r2SCAN with HSE06 band edges run on cubic cadmium sulfide in F-43m, tantalum at an interstitial site (Ta_i) (remark: a lower state may be missing; an unsure finite-size correction; a charge may not be stable) finished: zero phonon line (electron capture at charge +4) = 1.08 eV, relaxation energy (electron capture at charge +4) = 0.76 eV